First-principles data

Q: What does r2SCAN meta-GGA give for near-interface oxygen vacancy in a-HfO₂/a-InGaZn₄O₇ (interface 1, depth 1.0 Å into a-HfO₂, CN(Hf) = 2, CN(Zn) = 1) (remark: one site in one model; shallow levels aren't counted; the defect moves or rebonds away from this site; a lower structure may be missing)?
A: The lowest-formation-energy charge state across the whole amorphous InGaZn₄O₇ band gap is 2 e.

Q: What does HSE06 hybrid DFT give for an O vacancy with added 2 F near the interface of amorphous Al2O3 on amorphous InGaZn4O7 (2.2 Å into the amorphous InGaZn4O7 from interface 1) (remark: one site in one model; shallow levels aren't counted)?
A: The lowest-formation-energy charge state across the whole amorphous InGaZn₄O₇ band gap is 0.00 e.